Computed values

Q: What does rev-vdW-DF2 give for Al(CH2CHCH2) adsorbed on Al/Co-terminated CoAl(110)?
A: The largest Al-C bond length inside the adsorbate is 2.46 Å and the longest C-C bond length in the adsorbate is 1.50 Å.